crystal	case	theory	remark	result
otherwise H-terminated Si(110)	reaction Al(CH3)3(g) → Al(CH3)2* + CH3* (dissociative adsorption) at two bonded surface atoms (bare Si and bare Si), 1.25 nm² slab cell	r2SCAN+rVV10	the saddle may be that of another motion	ZPE shift of the forward reaction barrier, from the adsorbed state -0.01 eV; ZPE correction to the transition state energy, referenced to the separated reactants -0.02 eV
β-Si3N4(0001) terminated with 6.0 NH2 and 6.0 NH groups per nm²	reaction N-Hf(C5H5)(NMe2)2* + NH3 + NH3 → N-Hf(C5H5)(NH2)(NMe2)* + HNMe2 + NH3 (co-reactant's ligand exchange; following N-H* + HfCp(NMe2)3 → N-Hf(C5H5)(NMe2)2* + HNMe2; the grafted Hf is bonded to one NH of the surface), 1.50 nm² slab cell	r2SCAN+rVV10	-	ZPE shift of the forward reaction barrier, from the adsorbed state -0.08 eV; ZPE correction to the transition state energy, referenced to the separated reactants 0.07 eV; zero-point correction to the co-adsorption energy of both molecules before reaction 0.15 eV; ZPE contribution to the overall reaction energy, with reactants and products both at infinite separation 0.02 eV
amorphous SiO2 with 4.1 F per nm²	etch step (*O)2SiF2 + CHF3(g) → (*O)SiF3 + *OCHF2 (CHF3 breaking the Si-O back bond), at the Si that starts bonded to F at 1.56, F at 1.58, O at 1.60 and O at 1.61 Å, whose 1.61 Å bond breaks, 1.45 nm² cell	r2SCAN+rVV10	one patch of a glass that a learned potential made; one site of one small amorphous model; the surface is metastable, as it has a lower form	zero-point energy term ΔZPE in the reaction barrier from the adsorbed state -0.03 eV; zero-point energy correction to the TS energy with respect to the isolated reactants -0.02 eV; ΔZPE for reactant adsorption 0.01 eV; ΔE_ZPE for forming the product from the separated reactants 0.03 eV
F-terminated Si0.5Ge0.5(100)-(2×1) with one F per dimer atom	etch step (*Ge)(*GeF)(*Si)SiF + HF(g) → (*GeF)(*Si)SiF2 + *GeH (HF breaking the Si-Ge back bond), scission of the 2.39 Å bond at the Si center initially coordinated by one F (1.59 Å), one Si (2.35 Å) and two Ge (2.39, 2.47 Å), 1.22 nm² cell	r2SCAN+rVV10	one random arrangement of the alloy	zero-point energy term ΔZPE in the reaction barrier from the adsorbed state -0.10 eV; zero-point energy correction to the TS energy with respect to the isolated reactants -0.03 eV; ΔZPE for reactant adsorption 0.07 eV; ΔE_ZPE for forming the product from the separated reactants 0.01 eV